When W$_{4}$NiP$_{5}$ (P6$_{3}$/mmc) is calculated with r2SCAN meta-GGA, the formation energy is -0.45 eV/atom. We ran r²SCAN+rVV10 on Sr$_{2}$PaP$_{3}$ (C2/m) and found that its formation energy is -1.45 eV/atom.